Calculated properties

At the r2SCAN level, Ni₃Al₂ [#127] (at 6 GPa) shows a volume of 11.6 A^3/atom.